First-principles data

Within vdW-DF-cx, the (100) surface of LaRhNiSnAs (space group P4/nmm) (8.6 Å film) is found to have a work function Φ of 3.78 eV. Within hybrid DFT (HSE06), tetragonal NiIr3(100) (space group I4/mmm) (3.7 Å thick film) is found to have a work function Φ of 5.56 eV. cubic InRhZrMg(110) (space group F-43m) (9.3 Å thick film) was studied in LDA+SOC, where its work function Φ equals 3.98 eV. Within DFT-PBEsol, a (101) film of Ag3Pd4 (approximately 8 Å thick, {771} in cubic notation, with zinc replacing the outermost silver) is found to have a work function Φ of 4.64 eV. trigonal BiCuAuIn(11-20) (space group P3m1) (4.3 Å thick film) was studied in DFT-PBEsol, where its work function Φ equals 4.50 eV. The (0001) surface of Mg3YZn3 (space group P63/m) (4.5 Å film) was studied in DFT (r2SCAN), where its work function Φ equals 3.95 eV. Within DFT-PBEsol, the (100) surface plane of tetragonal Rb2CrCl4 (rubidium tetrachlorochromate(II)) (space group I4/mmm) (9.9 Å thick film) is found to have a work function Φ of 3.16 eV. The (010) surface of Sc6IrAg5 (space group Cmmm) (14.3 Å film) was studied in DFT-PBEsol, where its work function Φ equals 3.72 eV. Within DFT (LDA), a (110) film of PtAl (about 9 Å thick, with Ga for the outermost Al) is found to have a work function Φ of 4.97 eV. Within DFT (LDA), monoclinic Si2CGe(010) (space group C2/m) (5.3 Å thick film) is found to have a work function Φ of 4.67 eV. Within r2SCAN+D3(BJ), orthorhombic Sc4CP2(010) (space group Pbam) (5.2 Å thick film) is found to have a work function Φ of 3.00 eV. Within r2SCAN+SOC, orthorhombic Zr3S(010) (space group Cmcm) (15.0 Å thick film) is found to have a work function Φ of 3.82 eV. The (10-10) surface of La3Pt2NiSn3 (space group P-62m) (13.1 Å film) was studied in DFT-PBEsol, where its work function Φ equals 2.90 eV. Within DFT (LDA), the (100) surface of LaNiGe3 (space group I4mm) (4.4 Å film) is found to have a work function Φ of 4.39 eV. Within r2SCAN+rVV10, trigonal Ni2H(10-11) (space group P-3m1) (9.6 Å thick film) is found to have a work function Φ of 4.87 eV. Within DFT-PBEsol, trigonal SnV2O6(11-20) (space group P-31m) (9.7 Å thick film) is found to have a work function Φ of 5.45 eV. The (10-10) surface of delafossite CuGaO2 (space group R-3m) (4.3 Å film) was studied in r2SCAN+D4, where its work function Φ equals 5.49 eV. tetragonal AlGa3Co4(110) (space group P4/mmm) (8.0 Å thick film) was studied in hybrid DFT (HSE06), where its work function Φ equals 4.77 eV. tetragonal Au2BaSi(110) (space group I41/amd) (9.4 Å thick film) was studied in LAK, where its work function Φ equals 3.10 eV. Within DFT-PBEsol, the (110) surface of Ni3In4 (space group C2/m) (7.8 Å film) is found to have a work function Φ of 4.22 eV. Within AM05, the (110) surface of Mg4ScZn5 (space group P4/mmm) (6.9 Å film) (remark: doubtful: the cells may differ in a second way, such as a distortion that only some of them made, so their differences needn't come from the stated change) is found to have a work function Φ of 3.31 eV. Within DFT-PBEsol, the (110) surface of ThNiPb (space group F-43m) (13.9 Å film) is found to have a work function Φ of 3.51 eV. A (100) film of Pd2BaSb2 (ca. 7 Å thick, outermost palladium exchanged for nickel) was studied in vdW-DF3-opt1, where its work function Φ equals 3.79 eV. tetragonal Cr8V(100) (space group I4/mmm) (17.0 Å thick film) was studied in r2SCAN+rVV10 (remark: doubtful: a missing or small moment may come from starting with too little spin, or none), where its work function Φ equals 4.42 eV.